Simulation summary

BEEF-vdW predicts that MnVSn2Se8 (P-1) (remark: not the ground state; doubtful: it relaxed to a cell whose proportions differ from the given one's by over 8%) has an atomic volume of 26.4 Å3/atom.
r²SCAN gives Co6WTaTi8 (I4/mmm, #139) an atomic volume of 13.8 Å3/atom.
PET-OMat-S (machine-learned potential) predicts that K2CsBr3 (I4/mmm, #139) has an atomic volume of 42.7 Å3/atom.
MACE-MPA-0 (machine-learned potential) gives Al4CdSb2As2Se (Pm, #6) an atomic volume of 27.0 Å3/atom.
MACE-MPA-0 (machine-learned potential) gives Ni5PtCoFe5 (Cm, #8) an atomic volume of 11.9 Å3/atom.
GGA-PBEsol gives Sn5Se5S (C2/m, #12) an atomic volume of 26.2 Å3/atom.
r²SCAN predicts that RuCu5 (Pm) has an atomic volume of 11.9 Å3/atom.
GGA-PBEsol gives Pt4Bi3SbAs4 (R3) an atomic volume of 21.1 Å3/atom.
r2SCAN+rVV10 predicts that TiCo6Si4 (P-6m2, #187) has an atomic volume of 11.3 Å3/atom.
r2SCAN0 predicts that SnZnAgNaS4 (I-4, #82) has an atomic volume of 23.6 Å3/atom.
GGA-PBEsol gives Al5TaTi4 (P4/mmm, #123) an atomic volume of 15.9 Å3/atom.
PET-OMat-S (machine-learned potential) predicts that V4Se3S (Pm) has an atomic volume of 15.5 Å3/atom.